First-principles data

At the DFT (r2SCAN) level, a neutral missing vanadium atom in Ba2 O5 V2 (No. 123) (36-atom cell) shows a near-Fermi-level density of states (DOS, window half-width ≈ 0.4 eV) of 0.283 states/eV per atom, a spin polarization P close to the Fermi level of 80.32 % and a net μ<sub>spin</sub> per cell of 10.79 μB.

According to DFT-LDA, Sb2AsS2 (C2/m) has a near-Fermi-level density of states (DOS, window half-width ≈ 0.4 eV) of 0.051 states/eV per atom.

According to DFT (r2SCAN), As1 Ca2 Cs2 P1 (No. 99) has a unit-cell edge length a of 5.132 Å and a unit-cell parameter c of 8.200 Å.

At the hybrid DFT (HSE06) level, neutral antisite indium on the niobium sublattice in Fe2 In1 Nb1 (No. 225) (32-atom cell, from the pure elements) (remark: doubtful: it includes the strain energy of another functional's geometry) shows a formation energy E<sub>f</sub> of 3.19 eV.